HSE06 gives C on O's site next to a vacancy of O in β-Ga2O3 [C2/m] (in its lowest form at each charge) (remark: its two charges lie on unlike sites or axes; not checked against measurements) a transition level above valence band (0/-2) of 3.74 eV, a pressure coefficient of the transition level's height above the valence band (0/-2) of -4 meV/GPa and a pressure coefficient of the transition level's depth below the conduction band (0/-2) of 50 meV/GPa.
HSE06 gives hafnium-site iridium in orthorhombic hafnium(IV) oxide [Pca2$_{1}$, orthorhombic] (remark: spin-orbit coupling matters here, and is left out; less sure for a partly filled d or f shell; a charge may not be stable; the carriers may be the host's own; the host's gap may be too narrow) a transition level above valence band (+3/+2) of 0.11 eV and a transition level below conduction band (+3/+2) of 5.96 eV.
HSE06 gives oxygen-site carbon in cubic magnesium monoxide [Fm-3m, cubic] (remark: the host's gap may be too narrow) a transition level above valence band (+4/+1) of 1.80 eV, a transition level below conduction band (+4/+1) of 4.74 eV, a transition level above valence band (+1/0) of 2.45 eV, a transition level below conduction band (+1/0) of 4.09 eV, a transition level above valence band (0/-1) of 3.73 eV and a transition level below conduction band (0/-1) of 2.81 eV.
HSE06 gives C on As's site in As2Se3 [C2/m] (on the 4i site with 3 Se neighbours at a mean 2.47 Å) (remark: this method missed its lab check) a transition level above valence band (+1/-1) of 0.69 eV and a transition level below conduction band (+1/-1) of 0.33 eV.
HSE06 gives copper-site aluminum in cuprite (red copper oxide) (remark: spin-orbit coupling matters here, and is left out; a charge may not be stable) a transition level above valence band (+2/+1) of 0.23 eV and a transition level below conduction band (+2/+1) of 1.80 eV.
r2SCAN with HSE06 band edges gives hafnium-site titanium in orthorhombic ordered Hf$_{0.5}$Zr$_{0.5}$O$_{2}$ [Cmmm, orthorhombic] (remark: less sure for a partly filled d or f shell; the carriers may be the host's own; a charge may not be stable; the host's gap may be too narrow; this method missed its lab check) a transition level above valence band (-1/-2) of 4.89 eV and a transition level below conduction band (-1/-2) of 0.41 eV.
DD-r2SCAN gives As on Si's site next to a vacancy of O in α-quartz SiO2 [P3221] (net spin 1 μB at charge +2 and 0 μB at charge +1, in a metastable form at charge +2) a transition level above valence band (+2/+1) of 2.10 eV and a transition level below conduction band (+2/+1) of 8.48 eV.
DD-RSH-CAM predicts that antimony-site fluorine in cubic aluminium antimonide [F-43m, cubic] (remark: spin-orbit coupling matters here, and is left out) has a transition level above valence band (+2/0) of 0.39 eV, a transition level below conduction band (+2/0) of 1.40 eV, a transition level above valence band (0/-2) of 1.07 eV and a transition level below conduction band (0/-2) of 0.72 eV.